Relaxed structures from a DFT study of Ni(iPr-amd)2 adsorbed on Ni/Si-terminated NiSi(111) precovered with 3.9 Cl per nm²

They can include metastable forms and reference structures, such as a clean host or a free molecule. Learned potentials proposed many of the starting structures, and made any amorphous part.

A slab (C16Cl6H34N4Ni57Si64), relaxed in rev-vdW-DF2 with the first 68 atoms held:
181
Lattice="12.7812 0 0 -2.3901 12.0786 0 0 0 30" pbc="T T F"
Si 12.391 1.375 6
Si 5.402 4.395 6
Si 11.195 7.415 6
Si 4.207 10.434 6
Ni 7.761 0.351 6.214
Ni 0.773 3.371 6.214
Ni 6.566 6.391 6.214
Ni -0.422 9.41 6.214
Si 2.795 2.331 6.349
Si 8.588 5.351 6.349
Si 1.6 8.37 6.349
Si 7.393 11.39 6.349
Si 8.068 2.721 6.425
Si 1.08 5.741 6.425
Si 6.873 8.76 6.425
Si -0.115 11.78 6.425
Ni 10.09 1.681 6.56
Ni 3.102 4.701 6.56
Ni 8.895 7.721 6.56
Ni 1.907 10.74 6.56
Si 5.46 0.657 6.774
Si 11.253 3.677 6.774
Si 4.265 6.697 6.774
Si 10.058 9.716 6.774
Ni 4.741 2.824 7.511
Ni 10.534 5.844 7.511
Ni 3.546 8.863 7.511
Ni 9.339 11.883 7.511
Ni 1.213 1.257 7.78
Ni 7.007 4.277 7.78
Ni 0.018 7.296 7.78
Ni 5.811 10.316 7.78
Si 7.483 0.404 8.517
Si 0.494 3.424 8.517
Si 6.288 6.443 8.517
Si -0.701 9.463 8.517
Ni 8.646 2.4 8.731
Ni 1.658 5.42 8.731
Ni 7.451 8.439 8.731
Ni 0.463 11.459 8.731
Si 10.668 1.36 8.866
Si 3.16 1.75 8.942
Si 3.68 4.379 8.866
Si 8.953 4.77 8.942
Si 9.473 7.399 8.866
Si 1.965 7.789 8.942
Si 2.485 10.419 8.866
Si 7.758 10.809 8.942
Ni 5.182 0.71 9.077
Ni 10.975 3.73 9.077
Ni 3.987 6.749 9.077
Ni 9.78 9.769 9.077
Si 6.345 2.706 9.291
Si -0.643 5.725 9.291
Si 5.15 8.745 9.291
Si -1.838 11.765 9.291
Ni -0.167 1.853 10.028
Ni 5.627 4.873 10.028
Ni -1.362 7.892 10.028
Ni 4.432 10.912 10.028
Ni 9.087 0.286 10.296
Ni 2.099 3.305 10.296
Ni 7.892 6.325 10.296
Ni 0.903 9.345 10.296
Si 8.368 2.453 11.033
Si 1.38 5.472 11.033
Si 7.173 8.492 11.033
Si 0.185 11.512 11.033
Ni 3.758 1.445 11.181
Ni 9.497 4.465 11.253
Ni 2.56 7.476 11.29
Ni 8.341 10.533 11.293
Si 5.74 0.355 11.422
Si 11.034 0.808 11.379
Si 11.523 3.405 11.41
Si 4.058 3.807 11.421
Si 10.352 9.444 11.405
Si 2.865 9.825 11.443
Ni 6.051 2.704 11.521
Ni -0.931 5.742 11.537
Si 4.617 6.446 11.461
Si 9.829 6.823 11.454
Ni 4.885 8.774 11.563
Ni -2.091 11.814 11.62
Si 1.488 1.701 11.719
Si 0.251 7.742 11.742
Si 7.19 4.78 11.838
Si 6.037 10.764 11.759
Ni -0.466 9.95 12.588
Ni 7.609 0.874 12.697
Ni 0.638 3.859 12.692
Ni 9.926 2.318 12.818
Ni 2.928 5.278 12.823
Ni 6.47 7.004 12.765
Ni 1.77 11.341 12.841
Ni 8.735 8.34 12.864
Ni 11.384 0.314 13.539
Si 3.497 1.336 13.533
Ni 4.59 3.418 13.613
Si 9.22 4.41 13.635
Ni 10.393 6.446 13.637
Si 2.221 7.33 13.674
Ni 3.338 9.38 13.686
Si 7.869 10.33 13.662
Ni 1.063 1.444 13.838
Si 6.733 2.647 13.775
Si -0.366 5.492 13.854
Si 4.81 5.742 13.933
Ni -0.097 7.693 13.917
Si 10.721 8.805 13.873
Ni 5.6 10.59 13.936
Si 11.85 2.59 14.022
Si -1.974 11.21 14.035
Ni 6.935 4.844 14.098
Si 3.628 11.723 14.083
Si 2.344 3.445 14.185
Si 1.158 9.61 14.224
Si 9.253 0.545 14.255
Si 8.264 6.755 14.507
Si 5.073 8.505 14.757
Ni 5.987 6.587 15.601
Cl 1.127 0.21 15.867
H 9.027 9.422 15.898
Cl 5.628 0.309 16.081
Cl 11.695 3.051 16.086
H 5.194 3.316 16.131
Cl 8.962 1.225 16.226
Cl 2.105 3.685 16.237
N 8.703 6.835 16.315
H 10.748 7.412 16.282
Cl 0.706 9.771 16.277
N 5.17 8.207 16.592
H 1.072 6.361 16.728
H 7.134 8.775 16.721
H 5.606 10.867 16.654
C 9.55 9.128 16.819
N 6.989 5.401 16.881
C 9.851 7.625 16.892
H 10.495 9.689 16.87
C 8.264 5.697 16.972
C 5.143 3.76 17.133
H 4.463 4.62 17.099
H 9.057 3.743 17.175
H 10.277 5.011 17.236
C 3.988 7.925 17.386
C 6.257 8.917 17.365
H 3.392 9.997 17.394
H 7.218 3.386 17.495
N 3.627 6.708 17.464
C 6.072 10.42 17.539
C 6.498 4.212 17.628
C 9.269 4.75 17.564
H 8.933 9.442 17.673
H 7.06 10.888 17.661
H 4.73 2.995 17.809
C 1.136 6.532 17.812
H 0.828 7.566 18.014
C 3.361 9.122 18.054
H 2.653 5.125 18.284
H 0.415 5.858 18.302
C 2.543 6.22 18.332
H 2.319 8.918 18.307
C 10.192 7.346 18.366
H 5.469 10.688 18.417
H 10.794 6.45 18.533
H 6.765 7.174 18.576
H 9.245 4.691 18.661
C 6.538 8.237 18.702
H 10.783 8.2 18.729
H 9.284 7.288 18.985
H 3.893 9.378 18.981
C 6.391 4.553 19.123
H 7.395 8.732 19.182
H 5.586 5.286 19.276
H 5.688 8.329 19.395
H 7.32 4.968 19.539
H 6.14 3.643 19.686
C 2.715 6.585 19.814
H 2.47 7.633 20.032
H 3.747 6.395 20.147
H 2.047 5.953 20.417

A slab (C16Cl6H34N4Ni57Si64), relaxed in rev-vdW-DF2 with the first 68 atoms held:
181
Lattice="12.7812 0 0 -2.3901 12.0786 0 0 0 30" pbc="T T F"
Si 12.391 1.375 6
Si 5.402 4.395 6
Si 11.195 7.415 6
Si 4.207 10.434 6
Ni 7.761 0.351 6.214
Ni 0.773 3.371 6.214
Ni 6.566 6.391 6.214
Ni -0.422 9.41 6.214
Si 2.795 2.331 6.349
Si 8.588 5.351 6.349
Si 1.6 8.37 6.349
Si 7.393 11.39 6.349
Si 8.068 2.721 6.425
Si 1.08 5.741 6.425
Si 6.873 8.76 6.425
Si -0.115 11.78 6.425
Ni 10.09 1.681 6.56
Ni 3.102 4.701 6.56
Ni 8.895 7.721 6.56
Ni 1.907 10.74 6.56
Si 5.46 0.657 6.774
Si 11.253 3.677 6.774
Si 4.265 6.697 6.774
Si 10.058 9.716 6.774
Ni 4.741 2.824 7.511
Ni 10.534 5.844 7.511
Ni 3.546 8.863 7.511
Ni 9.339 11.883 7.511
Ni 1.213 1.257 7.78
Ni 7.007 4.277 7.78
Ni 0.018 7.296 7.78
Ni 5.811 10.316 7.78
Si 7.483 0.404 8.517
Si 0.494 3.424 8.517
Si 6.288 6.443 8.517
Si -0.701 9.463 8.517
Ni 8.646 2.4 8.731
Ni 1.658 5.42 8.731
Ni 7.451 8.439 8.731
Ni 0.463 11.459 8.731
Si 10.668 1.36 8.866
Si 3.16 1.75 8.942
Si 3.68 4.379 8.866
Si 8.953 4.77 8.942
Si 9.473 7.399 8.866
Si 1.965 7.789 8.942
Si 2.485 10.419 8.866
Si 7.758 10.809 8.942
Ni 5.182 0.71 9.077
Ni 10.975 3.73 9.077
Ni 3.987 6.749 9.077
Ni 9.78 9.769 9.077
Si 6.345 2.706 9.291
Si -0.643 5.725 9.291
Si 5.15 8.745 9.291
Si -1.838 11.765 9.291
Ni -0.167 1.853 10.028
Ni 5.627 4.873 10.028
Ni -1.362 7.892 10.028
Ni 4.432 10.912 10.028
Ni 9.087 0.286 10.296
Ni 2.099 3.305 10.296
Ni 7.892 6.325 10.296
Ni 0.903 9.345 10.296
Si 8.368 2.453 11.033
Si 1.38 5.472 11.033
Si 7.173 8.492 11.033
Si 0.185 11.512 11.033
Ni 3.74 1.446 11.218
Ni 9.493 4.466 11.262
Ni 2.561 7.485 11.284
Ni 8.331 10.536 11.288
Si 5.732 0.357 11.421
Si 11.019 0.819 11.405
Si 11.516 3.397 11.41
Si 4.062 3.804 11.411
Si 4.625 6.455 11.447
Si 10.335 9.438 11.396
Si 2.86 9.836 11.449
Ni 6.046 2.699 11.524
Ni -0.935 5.739 11.536
Si 9.828 6.822 11.455
Ni 4.882 8.78 11.566
Ni -2.121 11.81 11.578
Si 0.257 7.731 11.735
Si 1.475 1.701 11.753
Si 7.185 4.779 11.839
Si 6.032 10.769 11.759
Ni -0.468 9.927 12.546
Ni 7.604 0.875 12.701
Ni 0.629 3.854 12.675
Ni 9.934 2.329 12.841
Ni 2.935 5.308 12.772
Ni 6.467 7 12.765
Ni 1.764 11.372 12.848
Ni 8.73 8.342 12.869
Ni 11.4 0.33 13.585
Ni 4.549 3.395 13.612
Si 9.206 4.403 13.647
Ni 10.379 6.435 13.636
Si 3.473 1.311 13.737
Si 2.222 7.339 13.671
Ni 3.319 9.395 13.697
Si 7.867 10.341 13.662
Si 6.699 2.638 13.781
Ni 1.042 1.44 13.893
Si -0.393 5.469 13.857
Si 4.798 5.736 13.922
Ni -0.094 7.673 13.912
Si 10.726 8.775 13.861
Ni 5.595 10.582 13.932
Si -1.95 11.212 13.873
Si 11.851 2.601 14.08
Ni 6.917 4.836 14.101
Si 3.632 11.729 14.093
Si 2.323 3.572 14.163
Si 1.131 9.625 14.211
Si 9.248 0.545 14.259
Si 8.245 6.748 14.499
Si 5.049 8.501 14.761
Ni 5.951 6.579 15.604
Cl 2.281 0.863 15.756
H 9.004 9.412 15.876
Cl 5.706 0.298 16.107
H 5.09 3.362 16.122
Cl 2.019 4.151 16.135
Cl 8.982 1.212 16.237
Cl 11.743 3.018 16.16
Cl 0.564 9.77 16.243
N 8.661 6.833 16.308
H 10.712 7.392 16.284
N 5.14 8.201 16.593
H 5.653 10.844 16.62
H 7.12 8.716 16.742
C 9.525 9.122 16.8
H 10.475 9.676 16.843
N 6.952 5.39 16.873
H 0.993 6.641 16.94
C 9.812 7.617 16.887
C 8.227 5.686 16.959
H 9.021 3.73 17.136
C 5.082 3.77 17.141
H 4.413 4.639 17.164
H 10.243 4.997 17.182
H 3.35 10.026 17.279
H 7.166 3.355 17.426
C 3.952 7.958 17.397
C 6.24 8.891 17.372
C 9.241 4.734 17.526
C 6.09 10.399 17.522
C 6.462 4.188 17.603
N 3.607 6.746 17.562
H 8.91 9.449 17.651
H 7.086 10.846 17.657
H 4.684 2.987 17.804
C 1.106 6.695 18.032
C 3.319 9.19 17.987
H 2.279 9 18.256
H 2.58 5.211 18.415
C 10.138 7.338 18.364
H 0.817 7.704 18.357
H 5.475 10.697 18.382
H 0.395 5.984 18.48
C 2.529 6.311 18.465
H 10.728 6.435 18.535
H 9.238 4.666 18.622
H 6.666 7.147 18.613
C 6.481 8.221 18.721
H 10.735 8.186 18.731
H 3.854 9.503 18.896
H 9.223 7.29 18.973
C 6.402 4.489 19.11
H 7.354 8.689 19.2
H 5.603 5.218 19.306
H 5.629 8.359 19.404
H 7.343 4.89 19.511
H 6.164 3.565 19.655
C 2.803 6.676 19.93
H 2.68 7.75 20.126
H 3.822 6.384 20.223
H 2.097 6.134 20.577

A slab (C16Cl6H34N4Ni57Si64, net moment 0.5 μB), relaxed in rev-vdW-DF2 with the first 68 atoms held:
181
Lattice="12.7812 0 0 -2.3901 12.0786 0 0 0 30" pbc="T T F"
Si 12.391 1.375 6
Si 5.402 4.395 6
Si 11.195 7.415 6
Si 4.207 10.434 6
Ni 7.761 0.351 6.214
Ni 0.773 3.371 6.214
Ni 6.566 6.391 6.214
Ni -0.422 9.41 6.214
Si 2.795 2.331 6.349
Si 8.588 5.351 6.349
Si 1.6 8.37 6.349
Si 7.393 11.39 6.349
Si 8.068 2.721 6.425
Si 1.08 5.741 6.425
Si 6.873 8.76 6.425
Si -0.115 11.78 6.425
Ni 10.09 1.681 6.56
Ni 3.102 4.701 6.56
Ni 8.895 7.721 6.56
Ni 1.907 10.74 6.56
Si 5.46 0.657 6.774
Si 11.253 3.677 6.774
Si 4.265 6.697 6.774
Si 10.058 9.716 6.774
Ni 4.741 2.824 7.511
Ni 10.534 5.844 7.511
Ni 3.546 8.863 7.511
Ni 9.339 11.883 7.511
Ni 1.213 1.257 7.78
Ni 7.007 4.277 7.78
Ni 0.018 7.296 7.78
Ni 5.811 10.316 7.78
Si 7.483 0.404 8.517
Si 0.494 3.424 8.517
Si 6.288 6.443 8.517
Si -0.701 9.463 8.517
Ni 8.646 2.4 8.731
Ni 1.658 5.42 8.731
Ni 7.451 8.439 8.731
Ni 0.463 11.459 8.731
Si 10.668 1.36 8.866
Si 3.16 1.75 8.942
Si 3.68 4.379 8.866
Si 8.953 4.77 8.942
Si 9.473 7.399 8.866
Si 1.965 7.789 8.942
Si 2.485 10.419 8.866
Si 7.758 10.809 8.942
Ni 5.182 0.71 9.077
Ni 10.975 3.73 9.077
Ni 3.987 6.749 9.077
Ni 9.78 9.769 9.077
Si 6.345 2.706 9.291
Si -0.643 5.725 9.291
Si 5.15 8.745 9.291
Si -1.838 11.765 9.291
Ni -0.167 1.853 10.028
Ni 5.627 4.873 10.028
Ni -1.362 7.892 10.028
Ni 4.432 10.912 10.028
Ni 9.087 0.286 10.296
Ni 2.099 3.305 10.296
Ni 7.892 6.325 10.296
Ni 0.903 9.345 10.296
Si 8.368 2.453 11.033
Si 1.38 5.472 11.033
Si 7.173 8.492 11.033
Si 0.185 11.512 11.033
Ni 2.535 7.483 11.244
Ni 3.719 1.452 11.279
Ni 9.525 4.474 11.261
Ni 8.324 10.5 11.257
Si 5.742 0.366 11.419
Si 11.555 3.395 11.414
Si 4.036 3.818 11.44
Si 4.555 6.413 11.427
Si 9.834 6.839 11.438
Si 10.347 9.431 11.433
Si 11.035 0.781 11.457
Ni 4.857 8.76 11.539
Si 2.85 9.842 11.466
Ni -2.133 11.773 11.545
Ni 6.055 2.732 11.574
Ni -0.926 5.757 11.572
Si 1.419 1.715 11.771
Si 7.236 4.731 11.757
Si 0.256 7.752 11.759
Si 6.033 10.766 11.761
Ni 7.689 0.896 12.576
Ni 0.703 3.926 12.598
Ni 6.43 6.916 12.721
Ni -0.553 9.937 12.736
Ni 9.945 2.341 12.813
Ni 2.973 5.367 12.849
Ni 8.752 8.376 12.848
Ni 1.741 11.385 12.838
Ni 4.503 3.409 13.637
Ni 10.301 6.431 13.632
Si 2.218 7.4 13.646
Si 7.992 10.426 13.65
Ni 11.546 0.441 13.672
Si 3.352 1.345 13.665
Si 9.164 4.354 13.654
Ni 3.365 9.499 13.67
Si 5.42 8.582 13.844
Si -1.562 11.609 13.85
Ni 6.839 4.579 13.922
Ni -0.127 7.615 13.924
Ni 5.655 10.784 13.937
Ni 1.039 1.73 13.957
Si 6.439 2.329 13.952
Si 11.847 2.846 13.992
Si -0.535 5.372 13.958
Si 3.67 11.894 13.985
Si 4.844 5.692 14.127
Si 10.643 8.71 14.109
Si 9.338 0.611 14.213
Si 2.333 3.641 14.258
Si 8.121 6.59 14.251
Si 1.162 9.603 14.273
Cl 10.4 9.319 16.143
Cl 8.959 1.033 16.242
Cl 4.521 6.244 16.164
Cl 1.921 3.9 16.312
Cl 7.854 7.002 16.297
Cl 1.04 10.012 16.331
H 10.342 3.502 16.699
H 5.642 1.447 16.867
H 5.992 9.828 16.905
H 11.953 0.037 17.062
H 4.608 10.92 17.109
H 4.366 9.154 17.184
H 11.386 4.798 17.341
H 9.626 5.028 17.272
C 10.416 4.289 17.466
C 5.048 9.975 17.455
H 11.785 1.716 17.605
H 0.583 0.901 17.723
H 6.741 4.435 17.722
C 12.277 0.76 17.826
C 5.223 1.076 17.816
H 4.126 1.161 17.759
H 5.476 0.012 17.904
H 8.132 9.216 18.107
H 8.05 5.202 18.636
C 7.29 4.419 18.677
H 5.413 2.933 18.817
C 7.899 3.07 18.919
C 10.332 3.674 18.87
C 5.755 1.898 18.99
N 7.214 1.932 19.03
H 11.214 3.031 18.974
C 5.294 10.002 18.967
N 9.195 2.775 19.051
C 8.21 9.572 19.146
C 11.939 0.238 19.229
Ni 8.847 0.919 19.206
H 5.806 9.058 19.229
C 7.528 10.898 19.303
N 6.203 11.086 19.345
H 10.046 11.335 19.316
N 10.508 0.012 19.4
H 9.273 9.625 19.4
H 6.574 4.671 19.474
H 3.365 10.878 19.486
H 3.422 9.11 19.565
H 7.741 8.817 19.793
C 3.996 10.027 19.766
H 11.391 5.26 19.9
H 9.628 5.466 19.941
C 10.436 4.722 19.988
H 0.78 1.294 20.218
H 4.095 1.393 20.306
C 5.193 1.46 20.347
C 12.489 1.101 20.369
H 11.972 2.067 20.44
H 5.592 0.483 20.645
H 4.201 10.085 20.845
H 10.398 4.237 20.974
H 5.468 2.186 21.127
H 12.359 0.587 21.332

A slab (C16Cl6H34N4Ni57Si64, net moment 0.5 μB), relaxed in rev-vdW-DF2 with the first 68 atoms held:
181
Lattice="12.7812 0 0 -2.3901 12.0786 0 0 0 30" pbc="T T F"
Si 12.391 1.375 6
Si 5.402 4.395 6
Si 11.196 7.415 6
Si 4.207 10.434 6
Ni 7.761 0.351 6.214
Ni 0.773 3.371 6.214
Ni 6.566 6.391 6.214
Ni -0.422 9.41 6.214
Si 2.795 2.331 6.349
Si 8.588 5.351 6.349
Si 1.6 8.37 6.349
Si 7.393 11.39 6.349
Si 8.068 2.721 6.425
Si 1.08 5.741 6.425
Si 6.873 8.76 6.425
Si -0.115 11.78 6.425
Ni 10.09 1.681 6.56
Ni 3.102 4.701 6.56
Ni 8.895 7.72 6.56
Ni 1.907 10.74 6.56
Si 5.46 0.657 6.774
Si 11.253 3.677 6.774
Si 4.265 6.697 6.774
Si 10.058 9.716 6.774
Ni 4.741 2.824 7.511
Ni 10.534 5.844 7.511
Ni 3.546 8.863 7.511
Ni 9.339 11.883 7.511
Ni 1.213 1.257 7.78
Ni 7.006 4.277 7.78
Ni 0.018 7.296 7.78
Ni 5.811 10.316 7.78
Si 7.483 0.404 8.517
Si 0.494 3.424 8.517
Si 6.288 6.444 8.517
Si -0.7 9.463 8.517
Ni 8.646 2.4 8.731
Ni 1.658 5.42 8.731
Ni 7.451 8.439 8.731
Ni 0.463 11.459 8.731
Si 10.668 1.36 8.866
Si 3.16 1.75 8.942
Si 3.68 4.38 8.866
Si 8.953 4.77 8.942
Si 9.473 7.399 8.866
Si 1.965 7.789 8.942
Si 2.485 10.419 8.866
Si 7.758 10.809 8.942
Ni 5.182 0.71 9.077
Ni 10.975 3.73 9.077
Ni 3.987 6.749 9.077
Ni 9.78 9.769 9.077
Si 6.345 2.706 9.291
Si -0.643 5.725 9.291
Si 5.15 8.745 9.291
Si -1.838 11.765 9.291
Ni -0.166 1.853 10.028
Ni 5.627 4.873 10.028
Ni -1.362 7.892 10.028
Ni 4.432 10.912 10.028
Ni 9.087 0.286 10.296
Ni 2.099 3.306 10.296
Ni 7.892 6.325 10.296
Ni 0.904 9.345 10.296
Si 8.368 2.453 11.033
Si 1.38 5.472 11.033
Si 7.173 8.492 11.033
Si 0.185 11.512 11.033
Ni 2.535 7.484 11.244
Ni 3.719 1.452 11.279
Ni 9.525 4.474 11.261
Ni 8.324 10.501 11.257
Si 5.742 0.366 11.418
Si 11.555 3.395 11.415
Si 4.036 3.818 11.44
Si 4.554 6.413 11.427
Si 9.834 6.84 11.439
Si 10.347 9.431 11.433
Si 11.035 0.781 11.457
Ni 4.857 8.76 11.539
Si 2.85 9.843 11.466
Ni -2.133 11.773 11.545
Ni 6.055 2.733 11.574
Ni -0.926 5.758 11.572
Si 1.42 1.715 11.771
Si 7.236 4.731 11.757
Si 0.256 7.752 11.759
Si 6.034 10.766 11.761
Ni 7.689 0.896 12.576
Ni 0.703 3.926 12.598
Ni 6.429 6.916 12.72
Ni -0.553 9.937 12.735
Ni 9.945 2.341 12.813
Ni 2.972 5.367 12.849
Ni 8.752 8.377 12.848
Ni 1.74 11.385 12.838
Ni 4.503 3.409 13.637
Ni 10.3 6.431 13.632
Si 2.218 7.4 13.646
Ni 11.545 0.441 13.673
Si 3.352 1.345 13.665
Si 9.163 4.354 13.654
Ni 3.365 9.499 13.67
Si 7.992 10.426 13.65
Si 5.42 8.582 13.844
Si -1.562 11.609 13.85
Ni 6.839 4.579 13.922
Ni -0.128 7.615 13.924
Ni 5.654 10.784 13.936
Ni 1.039 1.73 13.957
Si 6.439 2.329 13.952
Si 11.847 2.846 13.993
Si -0.536 5.371 13.958
Si 3.67 11.894 13.985
Si 4.843 5.692 14.127
Si 10.643 8.71 14.11
Si 9.337 0.611 14.213
Si 2.333 3.641 14.258
Si 8.12 6.591 14.251
Si 1.162 9.603 14.272
Cl 10.398 9.321 16.144
Cl 8.955 1.029 16.242
Cl 4.518 6.247 16.164
Cl 1.921 3.899 16.312
Cl 7.851 7.006 16.295
Cl 1.037 10.009 16.331
H 10.321 3.491 16.705
H 5.611 1.442 16.849
H 5.962 9.83 16.902
H 11.923 0.035 17.079
H 4.58 10.926 17.097
H 4.332 9.16 17.166
H 9.595 5.018 17.263
H 11.354 4.793 17.351
C 5.015 9.978 17.444
C 10.384 4.282 17.468
H 11.756 1.714 17.622
H 4.088 1.159 17.731
H 6.701 4.423 17.694
C 12.243 0.756 17.846
H 0.55 0.893 17.751
C 5.185 1.072 17.795
H 5.436 0.008 17.886
H 8.088 9.221 18.102
H 8.004 5.198 18.611
C 7.245 4.415 18.652
H 5.368 2.929 18.796
C 7.854 3.068 18.907
C 10.287 3.673 18.874
C 5.71 1.895 18.972
N 7.169 1.929 19.02
N 9.149 2.775 19.05
H 11.168 3.032 18.991
C 5.25 10.002 18.958
C 8.163 9.571 19.144
C 11.893 0.236 19.247
Ni 8.801 0.918 19.207
H 5.76 9.058 19.222
C 7.481 10.898 19.305
N 6.156 11.085 19.344
H 9.999 11.333 19.338
N 10.461 0.011 19.407
H 6.524 4.672 19.443
H 9.226 9.622 19.399
H 3.372 9.11 19.54
H 3.318 10.878 19.469
C 3.946 10.025 19.749
H 7.692 8.815 19.786
H 11.332 5.268 19.907
H 9.568 5.47 19.929
C 10.377 4.728 19.988
H 0.728 1.292 20.246
H 4.043 1.387 20.278
C 5.14 1.458 20.326
C 12.435 1.099 20.39
H 11.918 2.065 20.458
H 5.541 0.483 20.629
H 4.145 10.077 20.829
H 10.33 4.248 20.976
H 5.408 2.186 21.106
H 12.299 0.585 21.351

A slab (C16Cl6H34N4Ni57Si64), relaxed in rev-vdW-DF2 with the first 68 atoms held:
181
Lattice="12.7812 0 0 -2.3901 12.0786 0 0 0 30" pbc="T T F"
Si 12.391 1.375 6
Si 5.402 4.395 6
Si 11.195 7.415 6
Si 4.207 10.434 6
Ni 7.761 0.351 6.214
Ni 0.773 3.371 6.214
Ni 6.566 6.391 6.214
Ni -0.422 9.41 6.214
Si 2.795 2.331 6.349
Si 8.588 5.351 6.349
Si 1.6 8.37 6.349
Si 7.393 11.39 6.349
Si 8.068 2.721 6.425
Si 1.08 5.741 6.425
Si 6.873 8.76 6.425
Si -0.115 11.78 6.425
Ni 10.09 1.681 6.56
Ni 3.102 4.701 6.56
Ni 8.895 7.721 6.56
Ni 1.907 10.74 6.56
Si 5.46 0.657 6.774
Si 11.253 3.677 6.774
Si 4.265 6.697 6.774
Si 10.058 9.716 6.774
Ni 4.741 2.824 7.511
Ni 10.534 5.844 7.511
Ni 3.546 8.863 7.511
Ni 9.339 11.883 7.511
Ni 1.213 1.257 7.78
Ni 7.007 4.277 7.78
Ni 0.018 7.296 7.78
Ni 5.811 10.316 7.78
Si 7.483 0.404 8.517
Si 0.494 3.424 8.517
Si 6.288 6.443 8.517
Si -0.701 9.463 8.517
Ni 8.646 2.4 8.731
Ni 1.658 5.42 8.731
Ni 7.451 8.439 8.731
Ni 0.463 11.459 8.731
Si 10.668 1.36 8.866
Si 3.16 1.75 8.942
Si 3.68 4.379 8.866
Si 8.953 4.77 8.942
Si 9.473 7.399 8.866
Si 1.965 7.789 8.942
Si 2.485 10.419 8.866
Si 7.758 10.809 8.942
Ni 5.182 0.71 9.077
Ni 10.975 3.73 9.077
Ni 3.987 6.749 9.077
Ni 9.78 9.769 9.077
Si 6.345 2.706 9.291
Si -0.643 5.725 9.291
Si 5.15 8.745 9.291
Si -1.838 11.765 9.291
Ni -0.167 1.853 10.028
Ni 5.627 4.873 10.028
Ni -1.362 7.892 10.028
Ni 4.432 10.912 10.028
Ni 9.087 0.286 10.296
Ni 2.099 3.305 10.296
Ni 7.892 6.325 10.296
Ni 0.903 9.345 10.296
Si 8.368 2.453 11.033
Si 1.38 5.472 11.033
Si 7.173 8.492 11.033
Si 0.185 11.512 11.033
Ni 2.562 7.479 11.171
Ni 3.748 1.426 11.267
Ni 9.537 4.479 11.27
Ni 8.293 10.506 11.285
Si 11.025 0.786 11.424
Si 11.563 3.401 11.422
Si 4.05 3.8 11.423
Si 4.565 6.411 11.426
Si 9.836 6.846 11.381
Si 10.328 9.44 11.44
Si 5.766 0.338 11.503
Ni 4.847 8.764 11.534
Si 2.841 9.863 11.474
Ni -2.134 11.768 11.514
Ni 6.061 2.704 11.567
Ni -0.89 5.767 11.61
Si 1.434 1.703 11.737
Si 7.228 4.735 11.736
Si 0.285 7.745 11.723
Si 5.983 10.81 11.88
Ni 7.704 0.935 12.61
Ni 0.718 3.925 12.623
Ni 6.412 6.97 12.744
Ni -0.539 9.898 12.723
Ni 9.945 2.296 12.813
Ni 2.957 5.327 12.823
Ni 8.725 8.366 12.862
Ni 1.779 11.364 12.952
Ni 10.239 6.361 13.523
Si 2.315 7.385 13.512
Ni 11.565 0.375 13.585
Si 3.403 1.35 13.614
Ni 4.542 3.411 13.617
Si 9.093 4.282 13.615
Ni 3.385 9.495 13.675
Si 7.933 10.453 13.665
Ni -0.141 7.437 13.84
Si 5.504 8.74 13.793
Si -1.551 11.57 13.787
Ni 1.081 1.69 13.909
Si 6.534 2.43 13.908
Si 11.869 2.744 13.944
Ni 6.792 4.666 13.89
Si 10.67 8.629 14.039
Si -0.785 5.128 14.068
Si 4.798 5.737 14.082
Si 2.374 3.592 14.241
Si 8.13 6.545 14.231
Si 1.16 9.416 14.217
Ni 5.583 10.939 14.155
Si 9.43 0.689 14.461
Si 3.33 11.628 14.664
Ni 7.299 1.019 15.426
H 0.178 11.79 15.829
Cl -0.101 6.094 15.917
N 10.08 1.145 16.093
H 4.232 1.606 16.131
Cl 4.418 6.481 16.056
Cl 10.414 9.201 16.084
H 6.36 4.446 16.212
H 0.034 1.016 16.283
Cl 2.188 3.771 16.34
Cl 8.166 6.627 16.329
Cl 1.052 9.218 16.307
H 6.291 8.691 16.432
H 8.537 11.369 16.403
N 2.907 11.955 16.442
C 9.493 2.218 16.738
N 8.191 2.314 16.716
C 2.765 0.221 16.778
H 5.593 2.969 16.793
C 4.179 0.781 16.865
H 2.082 1.076 16.856
C 10.898 0.241 16.965
H 11.44 3.077 17.047
C 6.236 3.802 17.095
H 10.113 4.25 17.053
C 12.342 0.661 17.207
N 4.707 10.722 17.212
H 7.297 9.834 17.34
C 10.409 3.238 17.374
C 6.504 9.083 17.434
C 3.484 11.095 17.39
C 7.589 3.347 17.593
H 8.234 4.239 17.592
H 0.133 11.601 17.59
H -2.269 11.859 17.556
H 5.716 4.4 17.857
H 12.432 1.442 17.976
H 6.882 8.252 18.045
H 4.505 8.811 18.046
C 5.24 9.641 18.059
H 6.738 11.876 18.14
C 10.19 0.015 18.298
C 4.357 1.404 18.258
H 3.865 2.387 18.269
H 1.592 10.803 18.444
H 5.408 1.549 18.516
H 10.381 3.225 18.474
C 2.656 10.608 18.559
H 2.789 9.521 18.66
H 8.265 11.253 18.833
H 10.276 0.902 18.945
H 3.888 0.795 19.041
C 7.568 2.796 19.031
H 7.187 1.766 19.056
H 8.576 2.776 19.467
C 5.465 10.051 19.54
H 3.007 11.073 19.49
H 6.934 3.425 19.672
H 5.413 11.141 19.672
H 6.457 9.724 19.883
H 4.718 9.599 20.206
